Calculated properties

Formula & Symmetry & Case & Functional & Remark & Result \\
\hline
VPbO2 & R-3m & +3% uniaxial strain along [1-100] & r2SCAN & without LO-TO splitting & top optical phonon 519 cm-1 \\
Si$_{2}$SnGe & Cc, no. 9 & -1% uniaxial strain along [001] & LDA & - & energy relative to the unstrained cell 0.951 meV/atom; uniaxial stress, positive in tension -1.323 GPa \\
TaPd2 & Immm & -1.5% uniaxial strain along [001] & r2SCAN+SOC & - & density of states within about 0.2 eV of the Fermi level 0.561 states/eV per atom; mean Fermi velocity 5.303 10⁵ m/s; energy relative to the unstrained cell 2.727 meV/atom; uniaxial stress, positive in tension -3.903 GPa \\
LaYSbC$_{2}$ & I4mm, no. 107 & - & MACE-MPA-0 (machine-learned potential) & without LO-TO splitting & top optical phonon 492 cm-1 \\
NbZrCN & Pmm2 & - & HSE06 & - & volume 11.4 Å³/atom \\
InAl3As2SbP & Pm & - & HSE06 & - & computed smallest direct gap 1.242 eV; hole mass (harmonic mean over directions) 0.215 m_e \\
MoWGe$_{2}$Si$_{2}$ & C2/m, no. 12 & - & r2SCAN & - & computed band gap 0.00 eV \\
MgLa$_{3}$O & Pm$\bar{3}$m, no. 221 & - & PBEsol & - & shear modulus (Hill average) 34.42 GPa; Young's modulus (Hill average) 87.03 GPa; elastic constant C11 110.7 GPa; elastic constant C12 36.90 GPa; elastic constant C44 32.85 GPa; Poisson's ratio (Hill average) 0.264 \\
TiSeTe & F$\bar{4}$3m, no. 216 & - & PET-OMAD-S (machine-learned potential) & without LO-TO splitting & top optical phonon 282 cm-1 \\
BaAuSeF & P4/nmm, no. 129 & - & HSE06 & - & computed band gap 1.34 eV \\
GaAl$_{3}$N$_{3}$P & Cm, no. 8 & - & r2SCAN & - & energy of formation -0.90 eV/atom \\
ScHfRuCu & F$\bar{4}$3m, no. 216 & - & HSE06 & - & density of states within about 0.2 eV of the Fermi level 0.414 states/eV per atom; mean Fermi velocity 6.182 10⁵ m/s \\
Li$_{2}$HgSnSeTe$_{3}$ & Cm, no. 8 & +1.6% uniaxial strain along [010] & DD-r2SCANH & - & computed smallest direct gap 1.370 eV \\
MgCdS2 & I-42d & - & LDA & - & computed smallest direct gap 2.089 eV \\
TlMgInI$_{2}$Br$_{4}$ & C2, no. 5 & - & r2SCAN & - & lowest optical phonon at the zone centre (negative if imaginary) 29.07 cm⁻¹; mean electronic relative permittivity 3.885; long-wavelength refractive index (mean over directions) 1.971 \\
PbB$_{2}$O$_{3}$F$_{2}$ & P31m, no. 157 & - & rVV10 & - & energy of formation -2.52 eV/atom \\